DFT results

Buckingham (force field) gives cubic TiO$_2$ (No. 225) an energy per atom referenced to the P6422 structure of -324.2 meV per atom.